{"formula": "LaPtAlO6", "sg": "P312", "xc": "DFT (r2SCAN)", "nearest neighbours (Al–O) [Å]": 1.90, "nearest neighbours (Pt–O) [Å]": 1.95, "nearest neighbours (La–O) [Å]": 2.44}
{"formula": "AlAgTi2", "sg": "P4/mmm, tetragonal", "xc": "DFT (r2SCAN)", "nearest neighbours (Ti–Al) [Å]": 2.82, "nearest neighbours (Ag–Ag) [Å]": 2.85}
{"formula": "Ga3Zn4NiCa2", "sg": "P-4m2, tetragonal", "xc": "DFT (r2SCAN)", "nearest neighbours (Ni–Zn) [Å]": 2.45, "nearest neighbours (Zn–Ga) [Å]": 2.45, "nearest neighbours (Ca–Ga) [Å]": 3.19}
{"formula": "Ga4In3ZnBa2", "sg": "P-4m2, tetragonal", "xc": "DFT (r2SCAN)", "nearest neighbours (In–Ga) [Å]": 2.74, "nearest neighbours (Zn–Ga) [Å]": 2.76, "nearest neighbours (Ba–In) [Å]": 3.60}
{"formula": "ScMnCoSi2", "sg": "I-4m2", "xc": "DFT (r2SCAN)", "nearest neighbours (Si–Si) [Å]": 2.31, "nearest neighbours (Co–Si) [Å]": 2.33, "nearest neighbours (Mn–Si) [Å]": 2.33, "nearest neighbours (Sc–Si) [Å]": 2.89}
{"formula": "La4BBr5", "sg": "C2/m, monoclinic", "xc": "r2SCAN+rVV10", "nearest neighbours (La–B) [Å]": 2.69, "nearest neighbours (La–Br) [Å]": 3.03}
{"formula": "Rh4MgCa2Ge3", "sg": "P-4m2, tetragonal", "xc": "DFT (r2SCAN)", "nearest neighbours (Rh–Ge) [Å]": 2.44, "nearest neighbours (Mg–Rh) [Å]": 2.55, "nearest neighbours (Ca–Rh) [Å]": 3.17}
{"formula": "PtCs4S", "sg": "P4/mmm, tetragonal", "xc": "DFT (r2SCAN)", "nearest neighbours (Cs–Pt) [Å]": 3.52, "nearest neighbours (Cs–S) [Å]": 3.52}
{"formula": "Cr10Ni3O18", "sg": "P-3, trigonal", "xc": "r2SCAN+U", "nearest neighbours (Cr–O) [Å]": 1.96, "nearest neighbours (Ni–O) [Å]": 2.03}
{"formula": "V17Zr2", "sg": "R-3m, rhombohedral", "xc": "DFT (r2SCAN)", "nearest neighbours (V–V) [Å]": 2.36, "nearest neighbours (Zr–V) [Å]": 2.98}
{"formula": "Zr5Sn3", "sg": "P63/mcm", "xc": "DFT (r2SCAN)", "nearest neighbours (Zr–Zr) [Å]": 2.90, "nearest neighbours (Zr–Sn) [Å]": 2.92}
{"formula": "Rh6Zn5P", "sg": "Immm", "xc": "DFT (r2SCAN)", "nearest neighbours (Rh–P) [Å]": 2.42, "nearest neighbours (Rh–Zn) [Å]": 2.52}
{"formula": "TlSO3Cl", "sg": "R-3m, rhombohedral", "xc": "DFT (r2SCAN)", "nearest neighbours (S–O) [Å]": 1.45, "nearest neighbours (S–Cl) [Å]": 2.18, "nearest neighbours (Tl–O) [Å]": 2.99}
{"formula": "MgZn4Co6O16", "sg": "Cm", "xc": "r2SCAN+U", "nearest neighbours (Zn–O) [Å]": 1.81, "nearest neighbours (Co–O) [Å]": 1.82, "nearest neighbours (Mg–O) [Å]": 1.98}
{"formula": "Zn6AgSc2", "sg": "P6/mmm, hexagonal", "xc": "DFT (r2SCAN)", "nearest neighbours (Zn–Zn) [Å]": 2.48, "nearest neighbours (Ag–Zn) [Å]": 2.91, "nearest neighbours (Sc–Zn) [Å]": 2.94}
{"formula": "In5Ag3Ba2", "sg": "Ibam, orthorhombic", "xc": "DFT (r2SCAN)", "nearest neighbours (Ag–In) [Å]": 2.80, "nearest neighbours (Ba–In) [Å]": 3.63}
{"formula": "NpPbNa2Cl8", "sg": "P2/m, monoclinic", "xc": "r2SCAN+rVV10", "nearest neighbours (Np–Cl) [Å]": 2.61, "nearest neighbours (Na–Cl) [Å]": 2.68, "nearest neighbours (Pb–Cl) [Å]": 2.76}
{"formula": "Ag2GdSi2", "sg": "I4/mmm, tetragonal", "xc": "DFT (r2SCAN)", "nearest neighbours (Si–Si) [Å]": 2.29, "nearest neighbours (Ag–Si) [Å]": 2.59, "nearest neighbours (Gd–Si) [Å]": 3.16}
{"formula": "KZnPuTe3", "sg": "Cmcm", "xc": "r2SCAN+rVV10", "nearest neighbours (Zn–Te) [Å]": 2.63, "nearest neighbours (Pu–Te) [Å]": 3.13, "nearest neighbours (K–Te) [Å]": 3.53}
{"formula": "Cu5Pd6Se", "sg": "Immm, orthorhombic", "xc": "DFT (r2SCAN)", "nearest neighbours (Pd–Cu) [Å]": 2.51, "nearest neighbours (Pd–Se) [Å]": 2.57}
{"formula": "La4GeSbS2", "sg": "P2/m, monoclinic", "xc": "r2SCAN+rVV10", "nearest neighbours (La–S) [Å]": 3.00, "nearest neighbours (La–Ge) [Å]": 3.06, "nearest neighbours (La–Sb) [Å]": 3.15}
{"formula": "Bi4Mg6Ba", "sg": "I4/mmm, tetragonal", "xc": "r2SCAN+rVV10", "nearest neighbours (Mg–Bi) [Å]": 2.93, "nearest neighbours (Ba–Bi) [Å]": 3.78}
{"formula": "Al4CoSc2Si2", "sg": "I4/mmm, tetragonal", "xc": "DFT (r2SCAN)", "nearest neighbours (Co–Al) [Å]": 2.37, "nearest neighbours (Al–Si) [Å]": 2.70, "nearest neighbours (Sc–Si) [Å]": 2.74}
{"formula": "C20H40N4P2", "sg": "P-1, triclinic", "xc": "r2SCAN+rVV10", "nearest neighbours (C–H) [Å]": 1.08, "nearest neighbours (C–N) [Å]": 1.41, "nearest neighbours (P–N) [Å]": 1.74}
{"formula": "C26H32Cl2N4NiO2", "sg": "P-1, triclinic", "xc": "r2SCAN+rVV10", "nearest neighbours (H–O) [Å]": 0.98, "nearest neighbours (N–H) [Å]": 1.01, "nearest neighbours (H–C) [Å]": 1.08, "nearest neighbours (C–C) [Å]": 1.39, "nearest neighbours (Ni–O) [Å]": 2.05, "nearest neighbours (H–Cl) [Å]": 2.13}
{"formula": "Np2I8Br", "sg": "P1", "xc": "r2SCAN+rVV10", "nearest neighbours (Np–Br) [Å]": 2.88, "nearest neighbours (Np–I) [Å]": 2.90}
{"formula": "Cu2UCeAs2O2", "sg": "P4mm, tetragonal", "xc": "DFT (r2SCAN)", "nearest neighbours (U–O) [Å]": 2.29, "nearest neighbours (Ce–O) [Å]": 2.39, "nearest neighbours (Cu–As) [Å]": 2.45}
{"formula": "PdInTe4", "sg": "C2/m", "xc": "r2SCAN+rVV10", "nearest neighbours (Pd–Te) [Å]": 2.73, "nearest neighbours (In–Te) [Å]": 2.93}
{"formula": "Ca2H2Te", "sg": "I4/mmm", "xc": "DFT (r2SCAN)", "nearest neighbours (Ca–H) [Å]": 2.32, "nearest neighbours (Ca–Te) [Å]": 3.33}
{"formula": "Bi12Ni4Sr", "sg": "Im-3, cubic", "xc": "r2SCAN+rVV10", "nearest neighbours (Ni–Bi) [Å]": 2.67, "nearest neighbours (Sr–Bi) [Å]": 3.58}
{"formula": "Y4PSe3", "sg": "Cmmm, orthorhombic", "xc": "DFT (r2SCAN)", "nearest neighbours (Y–P) [Å]": 2.73, "nearest neighbours (Y–Se) [Å]": 2.88}
{"formula": "USc2Na3Se6", "sg": "C2/m, monoclinic", "xc": "DFT (r2SCAN)", "nearest neighbours (Sc–Se) [Å]": 2.75, "nearest neighbours (Na–Se) [Å]": 2.91, "nearest neighbours (U–Se) [Å]": 2.91}